First-principles data

Crystal, Case, Method, Remark, Result
gaseous RhF, name: rhodium monofluoride, PBE0-D3(BJ)//ωB97X-D3(BJ), not checked against measurements, vertical ionization potential 9.19 eV; adiabatic ionization potential 9.06 eV; vertical electron affinity (VEA) 1.19 eV
gas-phase dissociation Si(NHtBu)2 → Si(NHtBu) + NHtBu, -, PBE0-D3(BJ)//ωB97X-D3(BJ), not checked against measurements, BDE(0 K) 3.81 eV
"Ca-doped, O-deficient tetragonal Hf0.5Zr0.5O2 (P42/nmc) with Ca on 6.25% of cation sites and compensating vacancies on 3.12% of O sites", "coherent with the (111) plane of the polar phase at 0% biaxial strain, in its own most stable orientation, one SQS supercell (Hf15Zr15Ca2O62)", DFT-LDA, "the same calculation in r2SCAN+rVV10 missed its lab check; the tetragonal cell is distorted, and is tetragonal only on average", "mean strain-clamped static permittivity, electronic plus ionic 34.0; out-of-plane static permittivity at fixed strain, fourfold axis about 55° from the film normal 29.2; smallest principal value of εr^S (static) 26.8; intermediate principal value of the clamped static dielectric tensor 29.8; largest eigenvalue of the static dielectric tensor at fixed strain 45.4"
wz-AlN with a cation-site Sc concentration of 50%, "uniform switching path through layered-hexagonal, (0001) film, ε_biax = 0%, one quasirandom Al24Sc24N48 cell", r²SCAN, the same calculation in r2SCAN+rVV10 missed its lab check; real films switch at far lower fields, "intrinsic coercive field for forward switching, from the steepest slope of the energy path 12.2 MV/cm; intrinsic coercive field from the maximum slope of the switching path, backward 11.7 MV/cm"